Pt3In7 (Im-3m), neutral Pt_{i}, 40-atom cell, In-rich by PBEsol -> formation energy 2.31 eV